Computed values

At the HISS level, V_O with 2 Y on 2 neighbouring Hf sites near the m-HfO2(001)/a-SiO2 interface (0.7 Å from interface 1 in m-HfO2) (remark: one site in one model; a hybrid's energy for a metal is a doubtful reference; not checked against measurements) shows a passivation reaction energy (negative if exothermic) exchanging atoms with hcp Y and hcp Hf (Fermi level at mid-gap of monoclinic HfO2) of -0.66 eV.